Calculated properties

With PW91, we obtain for AuNiSeTe [R3m] (under an applied pressure of 12 GPa) a cell volume per atom of 18.0 Å3/atom.
Calculations on Pb6SeS5 [C2/m] (+0.75% biaxial strain in the (010) plane) with PBE yield a cell volume per atom of 27.9 Å3/atom.